We ran BEEF-vdW on the In2PSb (010) surface (P2_1/m) (5.5 Å slab) and found that its D(E) averaged from about 0.2 eV below to about 0.2 eV above EF is 0.541 states/eV per atom.
We ran mBEEF on HfTa3Sb4 (R3) and found that its D(E) averaged from about 0.4 eV below to about 0.4 eV above EF is 0.588 states/eV per atom and its enthalpy of mixing ΔH_mix from the P213 end members HfSb and TaSb is 2.663 meV atom⁻¹.
When In2Al2PSb2As (Cmm2) is calculated with DFT-r2SCAN, the bulk elastic modulus is 59 GPa.
We ran HSE12s+SOC on a (010) film of TiMo3 (about 9 Å thick ({110} on the underlying cubic axes), with Al for the outermost Ti) and found that its E_vac − EF is 4.7 eV.